Computed values

Within r²SCAN, ThRuSi3 (space group I4mm) is found to have a minimum over directions of the r2SCAN phonon-limited resistivity ρ at room temperature of 22.92 μΩ·cm. Within r²SCAN, Ni3Si (space group Pm-3m) is found to have a minimum over directions of the r2SCAN phonon-limited resistivity ρ at room temperature of 36.36 μΩ·cm, a resistivity ratio of the least conductive to the most conductive direction at the r2SCAN level of 1, an electrical resistivity due to phonon scattering at 77 K, calculated with Ziman's formula and the r2SCAN functional of 5.07 μΩ·cm, a phonon-limited (1/ρ)(dρ/dT) at room temperature from r2SCAN of 0.37 % per K, a Drude momentum relaxation time at room temperature calculated with r²SCAN of 34.7 fs and an unscreened plasma frequency ωp from the r²SCAN functional of 1.97 eV. Within r²SCAN, ThIrSn (space group P-62m) is found to have a minimum over directions of the r2SCAN phonon-limited resistivity ρ at room temperature of 25.97 μΩ·cm, a resistivity ratio of the least conductive to the most conductive direction at the r2SCAN level of 2.71, an electrical resistivity due to phonon scattering at 77 K, calculated with Ziman's formula and the r2SCAN functional of 9.68 μΩ·cm, a phonon-limited (1/ρ)(dρ/dT) at room temperature from r2SCAN of 0.342 % per K, a Drude scattering time τ at room temperature of 18.9 fs and an unscreened plasma frequency ωp from the r²SCAN functional of 2.40 eV. ScTi2N3 (space group I4/mmm) was studied in r²SCAN, where its minimum over directions of the r2SCAN phonon-limited resistivity ρ at room temperature equals 29.01 μΩ·cm, its resistivity ratio of the least conductive to the most conductive direction at the r2SCAN level equals 1.02, its electrical resistivity due to phonon scattering at 77 K, calculated with Ziman's formula and the r2SCAN functional equals 2.77 μΩ·cm, its phonon-limited (1/ρ)(dρ/dT) at room temperature equals 0.42 % per K, its Drude momentum relaxation time at room temperature calculated with r²SCAN equals 5.0 fs and its unscreened plasma frequency ωp from the r²SCAN functional equals 5.77 eV. Ce2RuCN2 (space group Immm) was studied in r²SCAN, where its minimum over directions of the r2SCAN phonon-limited resistivity ρ at room temperature equals 9.53 μΩ·cm, its resistivity ratio of the least conductive to the most conductive direction at the r2SCAN level equals 47.04, its electrical resistivity due to phonon scattering at 77 K, calculated with Ziman's formula and the r2SCAN functional equals 3.12 μΩ·cm, its phonon-limited (1/ρ)(dρ/dT) at room temperature equals 0.40 % per K, its Drude momentum relaxation time at room temperature calculated with r²SCAN equals 18.2 fs and its unscreened plasma frequency ωp from the r²SCAN functional equals 3.41 eV. TiNbAl (space group P6₃/mmc) was studied in r²SCAN, where its minimum over directions of the r2SCAN phonon-limited resistivity ρ at room temperature equals 21.25 μΩ·cm, its resistivity ratio of the least conductive to the most conductive direction at the r2SCAN level equals 1.55, its electrical resistivity due to phonon scattering at 77 K, calculated with Ziman's formula and the r2SCAN functional equals 3.17 μΩ·cm, its phonon-limited (1/ρ)(dρ/dT) at room temperature from r2SCAN equals 0.382 % per K, its Drude momentum relaxation time at room temperature calculated with r²SCAN equals 17.1 fs and its unscreened plasma frequency ωp from the r²SCAN functional equals 3.21 eV. SrRhGeH (space group P4/nmm) was studied in r²SCAN, where its minimum over directions of the r2SCAN phonon-limited resistivity ρ at room temperature equals 23.32 μΩ·cm, its resistivity ratio of the least conductive to the most conductive direction at the r2SCAN level equals 2.22, its electrical resistivity due to phonon scattering at 77 K, calculated with Ziman's formula and the r2SCAN functional equals 4.68 μΩ·cm, its phonon-limited (1/ρ)(dρ/dT) at room temperature from r2SCAN equals 0.37 % per K, its Drude scattering time τ at room temperature equals 23.3 fs and its unscreened plasma frequency ωp from the r²SCAN functional equals 2.71 eV. Y₃H₂S₂ (space group R3̄m) was studied in r²SCAN, where its minimum over directions of the r2SCAN phonon-limited resistivity ρ at room temperature equals 19.35 μΩ·cm, its resistivity ratio of the least conductive to the most conductive direction at the r2SCAN level equals 2.13, its electrical resistivity due to phonon scattering at 77 K, calculated with Ziman's formula and the r2SCAN functional equals 4.66 μΩ·cm, its phonon-limited (1/ρ)(dρ/dT) at room temperature from r2SCAN equals 0.37 % per K, its Drude scattering time τ at room temperature equals 8.1 fs and its unscreened plasma frequency ωp from the r²SCAN functional equals 4.49 eV.